{"compound": "diffusion of the pair of substitutional Si and a vacancy on Ti sites along the Σ5 (310)[001] symmetric tilt grain boundary in rock-salt TiN", "method": "RPBE", "remark": "not checked against measurements", "segregation energy relative to the same defect in bulk TiN (negative = favourable) [eV]": -1.15}